DFT results

1. cubic double perovskite Ba2BiTaO6: MACE-MPA-0 (machine-learned potential) relative energy vs. the Pmm2 polymorph -71.42 meV per atom
2. Ag3AsO3 (R3c): DFT-r2SCAN harmonic average of the effective mass of holes over crystal directions 1.091 m_e
3. CaLaN (P4/nmm): optB88-vdW ΔE_f -0.96 eV/atom
4. Ti3WCo2Ge3 (Amm2): DFT-HSE06 calculated band gap E_g 0.00 eV